Calculated properties

Q: What does HSE give for a complex of nitrogen on the boron site and an oxygen substitutional on nitrogen in h-boron nitride (at the measured lattice, charge 0, spin 1/2, about Cs symmetry, nucleus: B with 3 N at 1.46 to 1.48 Å, 2.49 Å from the atom with the most spin, mean of 2 alike)?
A: The e²qQ/h for ¹¹B is 3.45 MHz, the EFG asymmetry (V<sub>xx</sub> − V<sub>yy</sub>)/V<sub>zz</sub> is 0.09, the integrated spin magnetization in the atom's Voronoi volume is 0.038 electrons, the atomic s spin population ρ<sub>s</sub> (PAW sphere) is 0.003 electrons and the l = 1 component of the spin population in the atom's PAW sphere is 0.020 electrons.

Q: What does RPBE//rev-vdW-DF2 give for the reaction SiH(CH3)3* → SiH(CH3)2* + CH3* on Ru(0001) precovered with 3.1 Me-amd per nm² (1.59 nm² cell, Me-amd: N,N'-dimethylacetamidinate) (remark: the barrier may be too high, as the path starts above the reactants' lowest state; the barrier may be too low, as DFT didn't follow the whole path)?
A: The saddle-point energy with respect to the gaseous reactant is 3.80 eV.

Task: estimate the HSE06 on r2SCAN geometries result for an O atom (bonded to 1 In, 1 Ga and 1 Zn; 3.70 Å from the defect) at an O vacancy holding one H (charge -1; as H on metal; the missing O was bonded to 3 In and 1 Zn; nearest metals Zn at 2.1 Å, In at 2.3 Å, In at 2.5 Å, In at 2.5 Å and In at 2.8 Å) in underdense amorphous InGaZnO<sub>4</sub> of density 5.53 g/cm³ (remark: such values missed their lab check; a learned potential made the glass; it may ionize in a larger cell; metals trap two of the electrons, and in HSE06 such forms are almost never as stable as charge +1).
Answer: ¹⁷O quadrupolar coupling constant C_Q 5.68 MHz

Q: What does r2SCAN+rVV10//rev-vdW-DF2 give for Al(N(CH3)2)(Me-amd) adsorbed on Al/Cu-terminated θ-CuAl2(101) (Me-amd: N,N'-dimethylacetamidinate) (remark: the same calculation in rev-vdW-DF2 missed its lab check)?
A: The formation energy referenced to solid Al and gas-phase CH<sub>4</sub>, NH<sub>3</sub> and H<sub>2</sub> is 3.78 eV.

Task: estimate the PBE0-D3(BJ)//ωB97X-D3(BJ) (ωB97X-V for some structures) result for the post-reaction complex of the ligand exchange WH<sub>2</sub>(O)Cl<sub>2</sub> + AlH<sub>3</sub> → WH<sub>3</sub>(O)Cl + AlH<sub>2</sub>Cl in the gas phase (singlet) (remark: not checked against measurements).
Answer: enthalpy change from the free reactants at 298 K -172.3 kJ mol⁻¹

Q: What does HSE06 on r2SCAN geometries give for an O atom (bonded to 2 In and 1 Ga; 3.85 Å from the defect) at an O vacancy holding two H (charge 0; as two H on metals; the missing O was bonded to 1 In and 2 Ga; nearest metals Ga at 2.0 Å, Ga at 2.2 Å, In at 2.3 Å, Ga at 2.8 Å and Ga at 3.5 Å) in amorphous indium-gallium oxide (1:2 In:Ga) (remark: such values missed their lab check; a learned potential made the glass)?
A: The ¹⁷O quadrupolar coupling constant C_Q is 5.87 MHz.

Q: What does ωB97M-V/C-PCM//B3LYP-D4 give for the aqueous-phase reaction of HF<sub>2</sub>⁻ with GeH<sub>2</sub>(GeH<sub>3</sub>)-GeH<sub>3</sub> (Ge cluster model) that breaks the Ge-Ge bond (4 further explicit waters, etchant at 1 mol/L, direct path with no adduct) (remark: this method missed its lab check; a structure keeps a stray imaginary mode)?
A: The free energy of the product complex with respect to the isolated reactants at 25 °C is 34.8 kJ mol⁻¹.

Q: What does rev-vdW-DF2 give for Ta/GaN(10-10) (single adatom, bare surface) (remark: the same calculation in r2SCAN+rVV10 missed its lab check on barriers; the adatom is metastable, as it's lower once it enters or rearranges the surface; it may sink or react before it hops; assumes that the spin changes freely along the path)?
A: The hopping barrier along the easiest diffusion direction is 1.967 eV and the second-lowest directional hopping barrier for surface diffusion is 4.637 eV.